First-principles data

Crystal	Space group	Case	Theory	Remark	Result
decomposition of adsorbed Al(CH3)3Cl to adsorbed Al(CH3)2Cl and adsorbed CH3 on Al-terminated θ-CuAl2(001)	-	-	rev-vdW-DF2	this method missed its lab check; the saddle has no imaginary mode on a rigid slab; an earlier saddle may be higher	intrinsic activation energy of the surface step, from the adsorbed reactant 0.28 eV
TaSi2	P6222	interstitial Ti	RPBE on r²SCAN geometries	not checked against measurements	Ti defect formation energy (reference: elemental bulk Ti) 4.45 eV
hexagonal La2O3	P-3m1	F on O's site next to a vacancy of La, charge -2, on the O site with 4 La at 2.37 to 2.45 Å, atom: O with 3 La at 2.28 to 2.32 Å, 2.5 Å from the defect	PBEsol ΔSCF on r²SCAN geometries	such values missed their lab check	oxygen 1s core-electron binding energy minus its value at the same site in the defect-free lattice -0.60 eV; O 1s core-level binding energy shift relative to the average over O sites in the perfect crystal -0.47 eV
amorphous oxide with a metal composition of In:Ga:Zn = 1:3:2	-	O atom (neighbours Ga at 1.82 Å (which has 4 O), Ga at 1.87 Å (4 O), In at 2.15 Å (5 O)), quenched structure 7, no defects	r2SCAN	not checked against measurements; a learned potential made the glass	initial-state ΔBE(O 1s) vs. the O mean in the defect-free film 0.04 eV
reaction [Y(H2O)8]³⁺ + HO2⁻ ⇌ [Y(HO2)(H2O)6]²⁺ + 2 H2O in aqueous solution	-	ligand, in any protonation state: peroxide	ωB97M-V/SMD//B3LYP-D4 with 12 explicit outer waters plus a DLPNO-CCSD(T) correction found without them	the same calculation in ωB97M-V/SMD missed its lab check; the method's mean absolute error on like measurements is 2.3 log units	log stability constant (log₁₀ K) at 25 °C 7.0
wurtzite GaN containing 16.7 at.% scandium relative to total cations	-	(0001) film with εxx = εyy = 0% in the film plane, one Ga40Sc8N48 SQS supercell, all dipoles reversed together via the layered hexagonal structure	r2SCAN	not checked against measurements	switching barrier Eb 445.9 meV per formula unit; ΔE(reversed − initial), same dopant site occupancy 0.3 meV per formula unit
InMe3 adsorbed on bare Mo(110)	-	coverage 0.89 per nm², intact	r²SCAN+rVV10	partly dissociated, with a bond stretched by over 18%; at best metastable, as a reacted form is lower in r2SCAN+rVV10	E_def,surf 0.29 eV; adsorbate distortion energy 1.94 eV; interaction energy between the distorted adsorbate and distorted surface -4.33 eV; non-local dispersion part of the adsorption energy -0.55 eV
rock-salt magnesium monoxide	-	aluminum–hydrogen complex (Al_Mg–H_i), charge 0, atom: Al with 6 O at 1.79 to 2.02 Å, part of the defect	r2SCAN	-	ground-state Bader charge of Al 2.50 e
cubic Al (aluminium)	Fm-3m, no. 225	substitutional titanium	RPBE + defect scattering theory	-	dilute-limit defect resistivity per at.% 5.48 μΩ cm per at.%
indium gallium oxide (amorphous, 1 In per 2 Ga)	-	O atom (bonded to 2 In and 1 Ga at 1.88 to 2.33 Å), quenched structure 2, no defects	HSE06 on r²SCAN geometries	such values missed their lab check; a learned potential made the glass; the sign means little, as η is near 1	¹⁷O quadrupole coupling constant (C_Q) 5.07 MHz
amorphous InGaZnO4	-	Zn atom (neighbours O at 1.93, 1.96 and 1.98 Å; H at 1.80 Å; nearest metal Zn at 2.71 Å; 1.8 Å from the defect) at an O vacancy holding one H (charge +1; as H on metal; the missing O was bonded to 1 In, 1 Ga and 2 Zn; nearest metals Zn at 2.1 Å, Ga at 2.1 Å, In at 2.1 Å, Zn at 2.3 Å and Zn at 3.3 Å)	r²SCAN ΔSCF	not checked against measurements; a learned potential made the glass; without the cell's charged background, about 0.2 eV higher per unit of positive charge	Zn 2p BE shift vs. mean Zn BE of the defect-free film 0.07 eV
H-Si(100) surface (2×1, 1 H on each dimer atom)	-	etch step (*Si)2(*SiH)Si(OCH3) + H2O(g) → (*Si)2Si(OCH3)(OH) + *SiH2 (H2O breaking the Si-Si dimer bond), periodic slab with a lateral area of 1.18 nm²	r²SCAN+rVV10	its k-points omit Γ, so the gap may be too wide	HOMO level of the slab before the etch step (E_vac = 0) -5.19 eV; energy of the lowest unoccupied state of the initial slab, referenced to vacuum -3.55 eV
CH3CH(CH3)N(ads) on the mixed Ni–Si termination of NiSi(010) (unit cell edges b < a < c)	-	-	rev-vdW-DF2	-	shortest N-Si distance (adsorbate N, surface Si) 1.82 angstrom; shortest N-Ni distance (adsorbate N, surface Ni) 2.28 angstrom; maximum C-C bond length within the adsorbate 1.53 angstrom; d_C–N of the adsorbed species 1.50 angstrom
solid Sc(iPr-guan)3	-	molecular solid, P-1, 2 f.u. per primitive cell	rev-vdW-DF2	-	average Sc–N bond length 2.232 angstrom; smallest intermolecular H–H separation 2.12 angstrom; shortest intermolecular carbon–hydrogen contact distance 2.78 angstrom; smallest intermolecular C–C separation 3.61 angstrom
α-PbO2-type TiO2 with 1 In for Ti and 1 Cl for O in 8 formula units	-	lowest arrangement found, stress-free	HSE06 on r²SCAN+rVV10 geometries	the same calculation in r2SCAN+rVV10 missed its lab check; these methods wrongly put other TiO2 phases below rutile; the α-PbO2-type cell's phonons weren't tested	ΔE vs. rutile 52.5 meV per formula unit
cubic TaC (tantalum(IV) carbide)	Fm-3m, no. 225	gold interstitial	PBEsol on r²SCAN geometries	not checked against measurements; it pushes an atom of C off its site	Au defect formation energy (reference: elemental bulk Au) 10.14 eV
t-HfO2 (001) slab in vacuum (P42/nmc, 6 cation layers)	-	2 adsorbed H2O per face per 25 Å² surface unit cell, indices based on a 3.6 × 3.6 × 5.2 Å unit cell	r²SCAN+rVV10	not checked against measurements; the film left that phase as it relaxed, and what it became depends on the search; sensitive to the arrangement of H	average bond distance in metal layer 1 counting from the face with the higher vacuum energy 2.114 angstrom; average bond distance in metal layer 2 counting from the face with the higher vacuum energy 2.108 angstrom; average bond distance in metal layer 3 counting from the face with the higher vacuum energy 2.107 angstrom; average bond distance in metal layer 4 counting from the face with the higher vacuum energy 2.107 angstrom; average bond distance in metal layer 5 counting from the face with the higher vacuum energy 2.107 angstrom; average bond distance in metal layer 6 counting from the face with the higher vacuum energy 2.108 angstrom
bond scission in SiH2I2* yielding SiHI2* + H* on Si-terminated TiSi(210) (axes chosen so that b < c < a)	-	-	rev-vdW-DF2	this method missed its lab check; it probably has a faster way to split	intrinsic activation energy of the surface step, from the adsorbed reactant 0.27 eV; Ea,app (from the gas-phase reactant) -1.81 eV
amorphous phosphosilicate with a 1:8 phosphorus-to-silicon atom ratio (represented by Si32P4O74)	-	reaction P-O + H2 → P-H + H-O of one molecule with one P-O bond, one reaction site chosen for a low transition state: 1.58 Å bond, attacked P 4-fold coordinated by O, leaving O linked to 1 P and 1 Si at 143° from the bond	r²SCAN on r²SCAN+rVV10 geometries	barely checked against measurements; the glass is a bond-switching model; probably about 0.2 eV too low, to judge by coupled cluster on molecules; the highest of 2 saddles; the H passes by way of another atom; a higher saddle may lie on the way	transition state energy ETS (referenced to the free gas and pristine glass) 2.16 eV; reaction barrier measured from the molecule's most stable state beside the bond 2.09 eV
an isolated pair of neutral Ar and Sn atoms	-	lowest electronic state found, spin-unrestricted	scalar-relativistic Hartree-Fock	unlike r2SCAN's	net number of unpaired spins at a separation of 0.4 Å 2; net number of unpaired spins at a separation of 0.45 Å 4
amorphous In-Ga oxide (In:Ga = 3:1)	-	O atom (neighbours Ga at 1.83 Å (which has 4 O), In at 2.11 Å (5 O), In at 2.19 Å (6 O)), defect-free, quenched sample 1	r²SCAN ΔSCF	not checked against measurements; a learned potential made the glass	O 1s BE shift vs. mean O BE of the defect-free film 0.58 eV
Al-doped rutile TiO2 with 1 Al replacing Ti and 1 interstitial H per 16 formula units	-	lowest-energy config. found, stress = 0, SG P1, ideal rutile axes, a ≤ b	LDA	the same calculation in r2SCAN+rVV10 missed its lab check; the rutile cell can't hold a distortion that may lower it; undoped rutile TiO2 comes out much too soft	soft-mode frequency along the a axis 139 cm^-1; soft-mode frequency (E ∥ b) 80 cm^-1; soft TO mode frequency for E ∥ c 86 cm^-1; soft-mode fraction of the ionic dielectric tensor component ε_ion,aa 0.17; b-axis soft-mode contribution normalized to the b-axis ionic dielectric constant 0.14; soft-mode fraction of the ionic dielectric constant along c 0.13
amorphous In-Ga-Zn oxide (In:Ga:Zn = 2:1:1)	-	O atom (bonded to 2 In and 1 Ga; 2.59 Å from the defect) at an O vacancy (charge +2; the missing O was bonded to 2 In and 2 Zn; nearest metals Zn at 2.2 Å, Zn at 2.4 Å, In at 2.5 Å, In at 2.7 Å and Ga at 2.9 Å)	HSE06 on r²SCAN geometries	such values missed their lab check; a learned potential made the glass; includes a lasting rearrangement of the glass	¹⁷O quadrupole coupling constant (C_Q) 4.68 MHz
hydrogenated amorphous silicon carbon nitride (SiCN:H) with 39 at.% H (model composition Si36N22C28H54)	-	reaction Si-CH3 + H2O → Si-OH + CH4 of one molecule with one Si-CH3 bond, attack at the Si of one SiN2C2 unit, 1.87 Å bond taken as typical, leaving C attached to 3 H and 1 Si at 110°, 111° and 113° to this bond	transition-state theory on r²SCAN+rVV10	not checked against measurements; the glass is a bond-switching model; may be several orders of magnitude too high; no tunnelling or back reaction	lg k at 25 °C (rate constant k in s⁻¹, reactant molecule already beside the bond) -28.4; log₁₀ of the pseudo-first-order rate constant per bond in s⁻¹, in equilibrium with gas at 1 bar and 25 °C -28.4